Simulation summary

* Y2CuAgSe4 in C2/m, C2/m order with 0% unlike pairs: HSE06 calculated energy band gap 2.11 eV
* triclinic Ag₄CdHgSn₂S₄Se₄ in P1, at a pressure of 1 GPa: r2SCAN-L calculated energy band gap 0.18 eV
* orthorhombic ZnSiO₃ (zinc metasilicate) in Amm2, lattice parameters set to ZnGeO₃ values: GW (G₀W₀@HSE06) calculated energy band gap 5.90 eV
* monoclinic Zn₂Si₂PSb₂As in C2: HSE06 calculated energy band gap 1.10 eV